First-principles data

r²SCAN predicts that neutral V(O) in lanthanum oxysulfide (C2/m, #12) ((10-10) biaxial strain ε = +1.2%, 30-atom cell, relative to the pure elements) (remark: doubtful: it includes the strain energy of another functional's geometry) has a defect formation energy of 6.78 eV.

MACE-MPA-0 (machine-learned potential) predicts that AgAl3 (C2/m) has a formation energy from the elements of 0.00 eV/atom.

PBEsol+D3(BJ) predicts that the (11-20) surface of CdZnSe2 (P3m1) (6.2 Å film) (remark: doubtful: it includes the strain energy of another functional's geometry) has an E_surf of 0.55 J/m2.

PBE predicts that N(O) (site 3 of 8) in LiCuPO4 (P-1, #2) (on 1 of 16 sublattice sites) (remark: doubtful: the moment doesn't fit the electron count, so bands are partly filled on this k-mesh) has a total spin magnetic moment of the cell of 3.703 μB and a maximum spin magnetic moment on a single atom of 0.565 μB.

PBE predicts that the (11-20) surface of Ba2PCl (R-3m) (6.9 Å film) has an electron affinity χ of 2.32 eV.

PBE gives Br(O) (2-fold site) in trigonal K1.5Na0.5CrO4 (4.17% Br doping) a total spin magnetic moment of the cell of 1 μB and a maximum spin magnetic moment on a single atom of 0.830 μB.

PBEsol predicts that the (001) surface plane of lead iodide (P4_2/mnm, #136) (film 9.5 angstroms in thickness) has an ionization energy of 6.02 eV.

LDA predicts that the (11-20) surface of NbTaC (P3m1) (7.8 Å film) has a DOS near E_F (about ±0.2 eV) of 0.642 states/eV per atom.

PBE predicts that a film, in (110) orientation, of magnesium oxide (roughly 10 Å in thickness, outermost Mg sites occupied by Ni) has a computed energy gap of 0.00 eV.

LDA predicts that Ti(La) (site 2 of 2) in cubic lanthanum oxide (Ia-3, #206) (on 1 of 16 sublattice sites) has a total spin magnetic moment of the cell of 0.933 μB and a maximum spin magnetic moment on a single atom of 0.877 μB.

PBE gives the (110) surface of Rb4HCl3 (P4/mmm) (6.5 Å film) a computed direct gap E_g,dir of 3.214 eV.

PBE predicts that Al(Zn) in Mg2ZnO3 (P-3m1, #164) (12.5% Al doping) has a computed largest gap near E_F of 2.655 eV and a computed electronic gap between occupied and empty levels of 0.000 eV.

PBEsol gives Na2ZnGeO4 (C2221) a cell parameter a of 7.661 Å, a unit-cell edge length b of 7.703 Å, a length of lattice vector c of 7.325 Å, a density ρ of 3.810 g/cm³, an avg. NN distance r_NN of 1.916 Å and a min. internuclear distance of 1.763 Å.

PBE gives the (110) surface plane of FeNi3ZnAl3 (P4mm, #99) (film 8.3 angstroms in thickness) a computed energy gap of 0.00 eV.

PBEsol gives the (10-10) surface plane of 2H-gallium antimonide (film 11.2 angstroms in thickness) an ionization energy of 4.48 eV. In the lab, GaSb (F-43m) shows an ionisation energy of 4.91 eV.

r2SCAN+rVV10 predicts that O(N) (site 6 of 6) in Hf2ZrTa3N6 (P3m1, #156) (on 1 of 24 sublattice sites) has a substitutional energy of -0.82 eV.

LDA gives the (001) surface plane of TiGe2O6 (C2, #5) (film 17.3 angstroms in thickness) an electron affinity χ of 4.79 eV.

r²SCAN predicts that N(O) (next to 1 Hf, 1 Ti and 1 Zr) in ordered Hf0.5Zr0.25Ti0.25O2 (C222, #21) (on 1 of 32 sublattice sites) has a total spin magnetic moment of the cell of 1 μB and a maximum spin magnetic moment on a single atom of 0.591 μB.

HSE06 gives MnSbSe2I (C2/m, #12) a computed largest gap near E_F of 1.556 eV, a computed electronic gap between occupied and empty levels of 1.556 eV and a maximum spin magnetic moment on a single atom of 4.510 μB.

r²SCAN predicts that lanthanum lutetium oxide (P2_1/m, #11) has a cell parameter a of 5.853 Å, a unit-cell edge length b of 3.738 Å, a length of lattice vector c of 6.632 Å, a density ρ of 8.284 g/cm³, an avg. NN distance r_NN of 2.252 Å and a β (conventional cell) of 90.96 °.

PBEsol predicts that Ga2Al3P2As3 (Cm) has a min. internuclear distance of 2.365 Å.

r²SCAN predicts that the (100) surface plane of lutetium nickel borocarbide (I4/mmm, #139) (film 3.4 angstroms in thickness) has an E_surf of 2.39 J/m2.

LDA predicts that ordered CdS0.75Te0.25 (Pmm2, #25) has a m_e* of 0.07 m₀.

PBEsol gives neutral As(Al) in zincblende aluminum arsenide (F-43m, #216) (As-rich limit, 54-atom supercell) (remark: doubtful: it includes the strain energy of another functional's geometry) a defect formation energy of 1.25 eV.